First-principles data

formula  system  functional  remark  net Rh GPC at 100 °C [atoms/nm²]  net Rh GPC at 200 °C [atoms/nm²]
thermal atomic layer deposition of Rh on Rh(111) using RhCl3, O2 and NH3, pulsed in that order  doses: 10 Pa for 2 s then 100 Pa for 10 s then 100 Pa for 10 s, with 5 s purges  a mean-field microkinetic model on optB88-vdW//rev-vdW-DF2 (worse than guessing on published processes)  this model missed its lab check; no growth of Rh, with solid RhO2 favoured; that may be false, as this functional puts deposition too far uphill  0.00  0.00